Simulation summary

## wurtzite cadmium selenide [P6_3mc]
DFT (r2SCAN) results
remark: without LO-TO splitting
highest Γ-point phonon frequency: 184 cm-1

## rhombohedral ordered Na0.5Li0.5NbO3 [R3], at 3 GPa
DFT (PBEsol) results
remark: without LO-TO splitting
highest Γ-point phonon frequency: 905 cm-1